Calculations on Fe substituting for Cr in MgCrF6 (space group R-3) (1 in 4) with DFT (PBEsol) yield a mean density of states in a window of roughly ±0.4 eV centred on EF of 0.456 states/eV per atom, a spin polarisation of the electronic states near the Fermi level of 99.70 %, a net spin magnetisation per cell of 10 μ_B and a largest local spin magnetic moment μ_spin of 3.461 μ_B.

With hybrid DFT (HSE06), we obtain for a neutral Sc vacancy in Sc2ZrCoCu2Al3 (space group Amm2) (36-atom cell) a mean density of states in a window of roughly ±0.4 eV centred on EF of 0.606 states/eV per atom.

Calculations on Co-site Ru (9-fold site) in intermetallic ZrCoZn (space group #157) (1 out of 9) with DFT (PBEsol) yield a mean density of states in a window of roughly ±0.4 eV centred on EF of 0.838 states/eV per atom.

With hybrid DFT (HSE06), we obtain for intermetallic La2PtPd3Al4 (space group #115) a mean density of states in a window of roughly ±0.4 eV centred on EF of 0.606 states/eV per atom.

Calculations on Ta-site Zr in tantalum niobium germanide TaNb2Ge6 (space group #21) (1 out of 4) with DFT (r2SCAN) yield a mean density of states in a window of roughly ±0.4 eV centred on EF of 0.316 states/eV per atom.

With DFT-LDA, we obtain for MoReS3Te (space group Pm) a mean density of states in a window of roughly ±0.4 eV centred on EF of 0.551 states/eV per atom.

Calculations on ZrNbS3Te (space group #8) with r²SCAN+D3(BJ) yield a mean density of states in a window of roughly ±0.4 eV centred on EF of 0.503 states/eV per atom.

With hybrid DFT (HSE06), we obtain for neutral O in an interstitial position in intermetallic SrAg5 (space group #216) (simulation box of 24 atoms) a mean density of states in a window of roughly ±0.4 eV centred on EF of 0.272 states/eV per atom.

With DFT (PBEsol), we obtain for a neutral Rh-on-Ge antisite in Ba2Rh5Ge4 (space group Fmmm) (33-atom cell) a mean density of states in a window of roughly ±0.4 eV centred on EF of 0.449 states/eV per atom.

With rMS-RPBEl, we obtain for InSnSb (space group F-43m) (remark: doubtful) a mean density of states in a window of roughly ±0.4 eV centred on EF of 0.358 states/eV per atom.

With DFT (r2SCAN), we obtain for the zirconium rhodium germanide ZrRh3Ge2 (space group #194) a mean density of states in a window of roughly ±0.4 eV centred on EF of 0.324 states/eV per atom.

With HSE06+D3(BJ), we obtain for VSiTe (space group #129) a mean density of states in a window of roughly ±0.4 eV centred on EF of 0.403 states/eV per atom.

With hybrid DFT (HSE06), we obtain for intermetallic V6CoRh (space group #200) a mean density of states in a window of roughly ±0.4 eV centred on EF of 0.553 states/eV per atom, an isotropic shear modulus μ (Hill approximation) of 125.7 GPa, an aggregate Young's modulus Y (VRH) of 322.2 GPa, an elastic stiffness coefficient c11 of 472.2 GPa, an elastic stiffness coefficient c12 of 133.7 GPa and an elastic stiffness coefficient c44 of 102.8 GPa.

Calculations on Ca-site Hf in intermetallic CaPtAl (space group #129) (1 out of 8) with HSEsol yield a mean density of states in a window of roughly ±0.4 eV centred on EF of 0.404 states/eV per atom.

Calculations on intermetallic TaWMo5 (space group #107) with hybrid DFT (HSE06) yield a mean density of states in a window of roughly ±0.4 eV centred on EF of 0.342 states/eV per atom.

With r²SCAN+rVV10, we obtain for intermetallic TiCoAl (space group #63) a mean density of states in a window of roughly ±0.4 eV centred on EF of 0.711 states/eV per atom.

Calculations on the barium ruthenium oxide Ba2Ru3O10 (space group #12) with DFT-LDA yield a mean density of states in a window of roughly ±0.4 eV centred on EF of 0.605 states/eV per atom.

With r²SCAN+rVV10, we obtain for the hafnium nickel germanide HfNiGe2 (space group #129) a mean density of states in a window of roughly ±0.4 eV centred on EF of 0.580 states/eV per atom.

Calculations on CuAuAg7 (space group P312) with r²SCAN+D4 yield a mean density of states in a window of roughly ±0.4 eV centred on EF of 0.242 states/eV per atom.

Calculations on W-site Nb (site 5 of 5) in tungsten molybdenum nitride W5MoN6 (space group #156) (1 out of 20) with DFT (r2SCAN) yield a mean density of states in a window of roughly ±0.4 eV centred on EF of 0.644 states/eV per atom.

With r²SCAN+SOC, we obtain for Hg substituting for Ga in LaPdGa (space group P-6m2) (1 in 12) a mean density of states in a window of roughly ±0.4 eV centred on EF of 0.695 states/eV per atom.

With MS0, we obtain for Mo-site Bi (site 2 of 6) in Nb2Mo6CN7 (space group #156) (doped with 16.7% bismuth) a mean density of states in a window of roughly ±0.4 eV centred on EF of 0.322 states/eV per atom.

With OFR2, we obtain for a neutral Ta antisite on the Cr site in intermetallic Ta4MoCr (space group #123) (simulation box of 24 atoms) a mean density of states in a window of roughly ±0.4 eV centred on EF of 1.043 states/eV per atom.

Calculations on Ir-site Mn in lanthanum iridium germanide La2IrGe3 (space group #69) (1 out of 4) with DFT (r2SCAN) yield a mean density of states in a window of roughly ±0.4 eV centred on EF of 0.460 states/eV per atom, a spin polarisation of the electronic states near the Fermi level of -11.87 %, a net spin magnetisation per cell of 2.862 μ_B and a largest local spin magnetic moment μ_spin of 3.615 μ_B.